Calculations on Se in P3121 with PBE+D3(BJ) yield a mh* (harmonic average over directions) of 0.234 m0. Experimentally, it has a hole mass of 1.4 m_e (trigonal, density-of-states).